[MACE-MPA-0 (machine-learned potential)] Be3InPAs2 (P-6m2): ΔHf = -0.05 eV per atom
[PBE+D3(BJ)] Sn2NbSe3Te3 (P3m1): ΔHf = -0.30 eV per atom
[revPBE+D3] Na2O (Pnma): ΔHf = -1.31 eV per atom [experiment: Na2O (α, cubic): formation enthalpy = -418 kJ/mol (298 K)]
[DFT-LDA] Ge4SeTe3 (P4/mmm) (remark: doubtful: it includes the strain energy of another functional's geometry): ΔHf = -0.09 eV per atom
[DFT (PBEsol)] Ru7Ni3 (Amm2) (remark: doubtful: it includes the strain energy of another functional's geometry): ΔHf = 0.08 eV per atom
[PET-OMat-S (machine-learned potential)] GaAl3N4 (Pm), Pm order with 38% unlike pairs: ΔHf = -1.23 eV per atom
[PBE+D3(BJ)] AlB7As8 (P-6m2): ΔHf = 0.52 eV per atom
[DFT (PBE)] InBSF4 (F-43m) (remark: doubtful: it includes the strain energy of another functional's geometry): ΔHf = -1.81 eV per atom
[MACE-MPA-0 (machine-learned potential)] WMo2CrN4 (P-3m1): ΔHf = -0.40 eV per atom
[DFT (PBEsol)] chalcopyrite CuBS2 (remark: doubtful: it includes the strain energy of another functional's geometry): ΔHf = -0.42 eV per atom
[DFT (PBE)] K2SbNbO6 (Fm-3m): ΔHf = -2.06 eV per atom
[DFT (PBEsol)] In4Ga3P5As2 (R3m): ΔHf = -0.25 eV per atom
[PET-MAD-S 1.6 (machine-learned potential)] Mg5S3Se2 (R3m): ΔHf = -1.59 eV per atom
[MS2] GaB2P3 (P3m1) (remark: doubtful: it includes the strain energy of another functional's geometry): ΔHf = -0.21 eV per atom
[DFT (PBEsol)] ordered PbSe0.5Te0.5 (R-3m): ΔHf = -0.45 eV per atom
[r2SCAN meta-GGA] Ti2Pb3C3Sn2 (R3m) (remark: doubtful: it includes the strain energy of another functional's geometry): ΔHf = 0.94 eV per atom
[DFT (PBEsol)] Sc2InYN4 (P2/m): ΔHf = -1.45 eV per atom
[DFT-LDA] YInTeSe (R3m): ΔHf = -1.16 eV per atom
[DFT (PBEsol)] Ba2RuTaO6 (Fm-3m): ΔHf = -2.57 eV per atom
[DFT-LDA] PtNi5Al2 (R-3m) (remark: doubtful: it includes the strain energy of another functional's geometry): ΔHf = -0.39 eV per atom
[r2SCAN meta-GGA] Ta2Nb3C5 (C2/m): ΔHf = -0.72 eV per atom
[vdW-DF2] CdSnO3 (Pca2_1) (remark: doubtful: it includes the strain energy of another functional's geometry): ΔHf = -1.37 eV per atom
[DFT-LDA] CoAgGa2 (Amm2) (remark: doubtful: it includes the strain energy of another functional's geometry): ΔHf = 0.07 eV per atom
[r2SCAN meta-GGA] GeSe2 (P6_3/mmc) (remark: doubtful: it includes the strain energy of another functional's geometry): ΔHf = 0.12 eV per atom [experiment: GeSe2 (phase not stated): formation enthalpy = -93.2 kJ/mol (298.15 K)]
[PET-OMat-S (machine-learned potential)] AgAl3 (Cmmm): ΔHf = 0.00 eV per atom
[TPSS] TaVN2 (P-6) (remark: doubtful: it includes the strain energy of another functional's geometry): ΔHf = -1.05 eV per atom
[DFT (PBEsol)] ordered HfW0.5Mo0.5O4 (Cmmm) (remark: doubtful: it includes the strain energy of another functional's geometry): ΔHf = -2.70 eV per atom
[PET-OMat-S (machine-learned potential)] LaInGe (P-6m2): ΔHf = -0.56 eV per atom
[MACE-MPA-0 (machine-learned potential)] Cu2ZnSnO4 (P4mm) (remark: doubtful: it includes the strain energy of another functional's geometry): ΔHf = -0.90 eV per atom
[LAK] MgAg (P3m1) (remark: doubtful: it includes the strain energy of another functional's geometry): ΔHf = 0.03 eV per atom [experiment: MgAg (B2, Pm-3m): formation enthalpy = -37.6 kJ/mol, or -0.195 eV/atom]
[revPBE] NiPtGeSi (Pmn2_1): ΔHf = -0.43 eV per atom
[DFT (PBE)] MgGePAs (R3m): ΔHf = -0.11 eV per atom